Calculated properties

Compound, Symmetry, Functional, Remark, net magnetic moment μ [μB/atom]
PaCl4, I41/amd, PBEsol+SOC, doubtful, 0.1